Q: What does HSE06 give for Sb2F7 (P2_1/m)?
A: The calculated VBM–CBM gap is 5.35 eV.

Task: estimate the r2SCAN+U result for NdCuO3 (Pbcm) (remark: 4f moments left out).
Answer: net spin moment 0.00 μB per atom